According to r²SCAN+U, NaCeTi2O6 (space group R32) has a formation energy of -3.31 eV/atom.
According to r²SCAN+rVV10, YAuBi2 (space group P4/nmm) has a formation energy of -0.57 eV/atom.
According to r2SCAN, RbAlAs2O7 (space group P-1) has a formation energy of -1.97 eV/atom.
According to r²SCAN+rVV10, RbGaZrCl6 (space group P-31c) has a formation energy of -1.91 eV/atom.